Computed values

According to r2SCAN+rVV10, a neutral Ru-on-Mn antisite (site 2 of 4) in NbMn8Ru3 [P3m1] (36-atom cell) has a DOS within ~0.4 eV of EF of 1.054 states/eV per atom.
According to rMS-RPBEl, Ca2Ir3NiGe4 [C222, #21] has a DOS within ~0.4 eV of EF of 0.535 states/eV per atom.